Gd3ScO6 in Ia-3, (110) face by r²SCAN → surface formation energy 1.19 J/m^2
BaRuGa3 in Pm-3m, (110) face by GGA-PBEsol → surface formation energy 1.25 J/m^2
Nb3Cr3C in Fd-3m, (111) face, no spin by r²SCAN → surface formation energy 2.80 J/m^2
Hf3GaN in Cmcm, (010) face by r²SCAN → surface formation energy 2.25 J/m^2
KBa7W8O32 in I-4, (103) face by r²SCAN → surface formation energy 0.51 J/m^2
YMgAu in P-62m, (0001) face by r²SCAN → surface formation energy 1.14 J/m^2
Sc3InS in Pnma, (110) face by r²SCAN+rVV10 → surface formation energy 1.37 J/m^2
La5IrAu2 in Pbam, (010) face by r²SCAN+rVV10 (remark: perhaps lowered by a distortion) → surface formation energy 0.85 J/m^2
ilmenite-type CuVO3 in R-3, (10-17) face by r²SCAN → surface formation energy 0.62 J/m^2
Fe2Co in Cmcm, (001) face by r²SCAN → surface formation energy 2.67 J/m^2
Ba3Hf2Se7 in I4/mmm, (001) surface by r²SCAN → surface formation energy 0.31 J/m^2
Sc3TiO6 in R-3, (0001) face by r²SCAN+rVV10 (remark: perhaps lowered by a distortion) → surface formation energy 1.53 J/m^2
cubic NiO, (100) face by r²SCAN → surface formation energy 1.13 J/m^2
PaScTc2 in Fm-3m, (111) face by r²SCAN+rVV10 → surface formation energy 2.10 J/m^2
CuNbO3F in P-1, (010) face by r²SCAN+U → surface formation energy 0.57 J/m^2
CdIn2SiN4 in I-42m, (102) face by r²SCAN → surface formation energy 1.75 J/m^2
Ti2Sn3O10 in Cmm2, (100) surface by r²SCAN → surface formation energy 1.05 J/m^2
Ti2VPd in P4/mmm, (101) face by r²SCAN → surface formation energy 2.10 J/m^2
Sc10In3Te3 in P-62m, (0001) face by r²SCAN+rVV10 → surface formation energy 0.97 J/m^2
Sr24Hf6O35Se in P1, (11-1) surface by r²SCAN → surface formation energy 0.90 J/m^2
LaAl3Ge3 in R-3, (11-23) surface by r²SCAN → surface formation energy 0.66 J/m^2
HfZr4O in C2/c, (331) face by r²SCAN → surface formation energy 1.90 J/m^2
LiAg7Cr8Hf8S32 in Fmm2, (001) face by r²SCAN → surface formation energy 0.65 J/m^2
Zn15PbGe16As8P24 in P1, (1-21) surface by r²SCAN → surface formation energy 0.81 J/m^2